Computed values

According to the study of adsorption in HSE06+D4 (starting from r²SCAN's structures), the (010) surface of Ti2NbC3 in Pnma has a ΔE_H* (HSE06+D4) of -0.27 eV.
According to r²SCAN+rVV10, chalcopyrite CdGeP2 has a theoretical density of 4.62 g/cc, an energy relative to competing phases of -24 meV atom⁻¹ and a cohesive energy of the solid of 3.28 eV/atom. As measured, it has a density of 4.48 g/cm³ (chalcopyrite).
According to r²SCAN+rVV10, Cr3AlMn2Se8 in R-3m has a net spin moment of 1.36 μ_B/atom.
According to DFT-HSE06, CuRhTe4 in P21/c has a calculated electronic band gap of 0.00 eV.
According to DFT-r2SCAN, a neutral Ta vacancy (V_Ta) in Ta3BiO9 in P2_1/m (μ_Ta at the Ta-rich limit) has a defect formation enthalpy ΔH_f of 14.53 eV.
At the r²SCAN+rVV10 level, BaHCl3 in P2_1/c shows a V/N of 25.4 Å³/atom.
According to DFT-HSE06, Zn5Al2S8 in I-4m2 has a calculated electronic band gap of 3.63 eV.
According to DFT-r2SCAN, Al3Mn4 in I4/mmm (ISPIN = 1) has a V/N of 11.8 Å³/atom.
At the r²SCAN+rVV10 level, Ba4LiSb3O12 in Im-3m shows a heat of formation of -2.46 eV/atom.
At the band alignment (HSE06, as a correction to r²SCAN+rVV10) level, AlGaTeO6(101) surface in P4_2nm (against: GaAs) (remark: about 0.9 eV less on a face of like energy) shows a conduction-band discontinuity with respect to GaAs (HSE06 hybrid functional, lowest-energy surface) of -0.65 eV and a minimum band offset relative to GaAs (HSE06) of -0.65 eV.
At the r²SCAN+rVV10 level, a neutral Se vacancy (V_Se) in ZnCd2Se2S in Cmc2_1 (μ_Se at the Se-rich limit) shows a defect formation enthalpy ΔH_f of 2.91 eV.
At the RPA, on RPBE's structures level, the (11-1) surface of Ti8ON3 in C2/m shows a ΔE_ads of CO at the RPA level of -2.34 eV.
At the RPBE level, AlFeCo2(110) surface in Fm-3m (slab: large) shows a hydrogen adsorption energy calculated with the RPBE functional of -0.66 eV, a RPBE E_ad(CH3) of 0.50 eV and a RPBE ΔΔE_ads (H − CH3) of -1.16 eV.
According to r²SCAN+rVV10, BiTeSe4 in P2/m has a net spin moment of 0.00 μ_B/atom.
According to r²SCAN+rVV10, La2N in R-3m has a sliding energy barrier of 2.98 meV/Å² and an interlayer slip barrier (harder-to-shear interface if there are two) of 2.98 meV/Å².
According to DFT-HSE06, CaCoGe2O6 in C2/c has a calculated min. direct gap of 3.46 eV, a theoretical density of 4.69 g/cc and an energy relative to competing phases of -3 meV atom⁻¹.
According to DFT-r2SCAN, cubic double perovskite WZnBa2O6 has a self-trapped electron level depth of 1.32 eV, an E_ST (electron) of 0.43 eV and a self-trapping energy of a metal- or metalloid-centered electron polaron of 0.43 eV.
At the DFT-r2SCAN level, Co3MnGe2(11-20) surface in P-3m1 shows a vacuum work function of 4.59 eV.
According to the study of a defect (r²SCAN+rVV10, against HSE06's band edges), a substitutional P impurity at the S site (P_S) in YKS2 in R-3m has a defect formation energy for a midgap Fermi level, minimized over the allowed atomic chemical potentials of 1.33 eV, an acceptor PL peak energy of 1.35 eV and a classical capture barrier of 0.76 eV.
At the DFT-r2SCAN level, Ca7Sn16WO32 in P1 shows a modulus of rigidity (G) of 37 GPa and an E-modulus of 96 GPa.
At the DFT-r2SCAN level, TaTiC2 in R-3m shows a modulus of rigidity (G) of 223 GPa and an E-modulus of 536 GPa.
At the r²SCAN+U level, Ni7CaBa8F32 in P1 (remark: the magnetic order is undecided) shows a net spin moment of 0.04 μ_B/atom.
According to DFT-r2SCAN, Pd4Tm3Ge4(121) surface in Immm (remark: on (121), with the saddle 0.57 eV below the gas) has a r2SCAN H2O(g) dissociative chemisorption barrier of 0.00 eV.
According to DFT-r2SCAN, Sr5Si2P6 in Pbam has a net spin moment of 0.00 μ_B/atom.